Crystal	Space group	Case	Theory	Remark	Result
CdPb (11-20)	R-3m	11.8 Å thin film	PBEsol	-	work function 3.84 eV
Ga₆Se₅S	-	As_Se defect (site 5 of 5) in a sheet, 1 in every 15 substituted	PBE	-	net spin moment of the cell 0.997 μB; largest spin moment on one atom 0.173 μB
θ-CuGa₂	-	-	PBE	-	density of states within about 0.4 eV of the Fermi level 0.238 states/eV per atom
HfSnO₄	Cmmm	V_O× defect (next to 2 Hf and 1 Sn), 24-atom host supercell, chemical potentials taken from the elemental phases	MACE-MPA-0+D3(BJ) (machine-learned potential)	-	formation energy 5.19 eV
Pb₆Te₂SSe₃	Cm	-	PET-OMAD-S (machine-learned potential)	-	shear modulus (Hill average) 17.10 GPa; Young's modulus (Hill average) 44.63 GPa; highest zone-centre vibration of the computed cell 176.4 cm⁻¹; energy of mixing from Pb2SSe and Pb2TeSe in the Cm structure 11.76 meV/atom; Poisson's ratio (Hill average) 0.305; longitudinal speed of sound in a polycrystal 2.743 km/s
Ta₃Ge₄Si₂	C2	-	optB88-vdW	-	density of states within about 0.2 eV of the Fermi level 0.387 states/eV per atom
TiMoC	I-4m2	(100) surface, 6.3 Å film	r2SCAN	-	work function 3.96 eV
GaN (10-10)	-	5.5 Å thin film	vdW-DF-cx	doubtful: it includes the strain energy of another functional's geometry	surface energy 1.87 J/m2
1T-TiSe₂	-	-	rSCAN	-	density of states within about 0.2 eV of the Fermi level 0.247 states/eV per atom; mean Fermi velocity 3.970 10⁵ m/s
HfTa₂C₃	P-3m1	V_Ta× defect (site 2 of 3), 48-atom host supercell, chemical potentials taken from the elemental phases	PET-OMat-S (machine-learned potential)	-	formation energy 4.07 eV
CrN (11-20)	P-6m2	7.9 Å thin film	PBEsol	doubtful	surface energy 3.04 J/m2
Mn₂CoIrSi₂	Pmc2₁	-	LDA	-	mean distance from Ir to its 4 nearest neighbours 2.351 Å